r²SCAN with the gap of HSE06, with independent particles predicts that Mg2GeSiN4 (Pmn2_1, orthorhombic) has an imaginary part of the film's refractive index at 193 nm of 0.32 and a film n at 193 nm of 2.58. Boltzmann transport with scattering in proportion to the density of states (r²SCAN's bands fitted to HSE06's, with spin-orbit coupling) gives CdAlSbTe (R3m, rhombohedral) (temperature: 900, bands: hse06, doping: 20) a thermopower at 900 K for electron doping of 10²⁰ cm⁻³ in the DOS scattering model of 9 μV/K and a S (p = 10²⁰ cm⁻³, T = 900 K, τ⁻¹ ∝ DOS) of 125 μV/K. r²SCAN+U gives BaSr2Y2Cu2PtO10 (Cm, monoclinic) a shear modulus of 52 GPa and a modulus of elasticity in tension of 135 GPa. HSE06 predicts that Gd(CN2)Cl (P2_1/m, monoclinic) has a theoretical bandgap energy of 4.62 eV. HSE06 gives YAlTeO6 (P-31c, trigonal) a theoretical smallest direct band-gap energy E_g,dir of 5.83 eV. r²SCAN+rVV10 predicts that BiAlSeCl4(114) surface (I-4, tetragonal) (remark: perhaps lowered by a distortion) has a specific surface energy of 0.21 J/m^2. r2SCAN gives La3Ge2Cl(103) surface (Immm, orthorhombic) a specific surface energy of 0.64 J/m^2. Meep, on r²SCAN+rVV10 predicts that Bi3Se2 (R-3m, rhombohedral) has an extinction ratio of the wire grid at 248 nm of 16.5 dB and a wire-grid polarizer transmittance at 248 nm of 47 %.